First-principles data

r²SCAN gives Pb4CuO5 (C2/m) a density of 7.87 g/cm³, an energy above competing phases of 47 meV/atom and a cohesive energy of 4.04 eV/atom. r²SCAN+rVV10 gives Cs2Ta(O2)F5 (P1) a density of 5.28 g/cm³ and a cohesive energy of 5.00 eV/atom. r²SCAN predicts that Li3TlSnSe4 (P-43m) has a density of 4.10 g/cm³, an energy above competing phases of 64 meV/atom and a cohesive energy of 3.14 eV/atom. r²SCAN gives TiOF2 (R-3) a calculated least direct gap of 3.45 eV. HSE06 predicts that BeHF (Cmc2_1) has a calculated band gap of 6.80 eV. r²SCAN gives CsYZnTe2S (Cmcm) a bulk modulus of 25 GPa. r²SCAN gives La3CuO6 (P2/m) (without spin polarization) a formation energy of -2.97 eV/atom. r²SCAN predicts that LaPtAs2 (Pnma) has a formation energy of -1.00 eV/atom. r²SCAN predicts that wolframite-type MnReO4 (P2/c) has a spin polarisation of a current along its best direction of 0.0 %, a largest altermagnetic splitting of 0.00 eV and a mean altermagnetic splitting of 0.000 eV. r²SCAN predicts that TaPtIn (F-43m) has a calculated band gap of 1.23 eV. r²SCAN predicts that Mn5Ni3As4 (Pm) has a largest atomic moment of 3.96 μB, a magnetisation of 0.89 T, a size of the spin polarisation at Fermi level of 83 % and a lead of parallel spins over the best other order of -107 meV per magnetic atom. DD-r²SCANH with spin-orbit coupling gives KCaBi (P4/nmm) an excess of the least direct gap over the band gap by DD-r2SCANH of 0.00 eV. r²SCAN+rVV10 predicts that CrReO5 (C2/c) has a net magnetic moment of 0.43 μB/atom. r²SCAN+rVV10 predicts that Na2Sn2O3 (I2_13) has a calculated least direct gap of 0.38 eV. r²SCAN gives Ir2HfSi (Cmcm) a volume of 15.3 Å³/atom. r²SCAN predicts that Mn6IrGa (P-6m2) has a density of 8.60 g/cm³, an energy above competing phases of 2 meV/atom, a cohesive energy of 3.92 eV/atom and a states at Fermi level of 0.49 per eV per atom. HSE06 predicts that Mg2ZnN2 (P3m1) has a formation energy of -0.45 eV/atom. HSE06 gives Hg3(HF2)F (C2/m) a calculated band gap of 1.63 eV. r²SCAN predicts that CsRbNa2H4 (P4mm) has a formation energy of -0.26 eV/atom. r²SCAN+rVV10 gives Mn3FeTe4 (I-42m) a formation energy of -0.37 eV/atom. r²SCAN+U predicts that La3NiO6 (C2/m) has a volume of 16.1 Å³/atom. r²SCAN predicts that cubic double perovskite Pb2LuTaO6 has a density of 10.09 g/cm³, an energy above competing phases of 73 meV/atom and a cohesive energy of 6.04 eV/atom. r²SCAN+rVV10 predicts that Cs2RbCaCl5 (I4/mcm) has a net magnetic moment of 0.00 μB/atom. r²SCAN+rVV10 gives U(OH)3Cl (R3m) a largest atomic moment of 1.71 μB, a magnetisation of 0.25 T and a lead of parallel spins over the best other order of 4 meV per magnetic atom.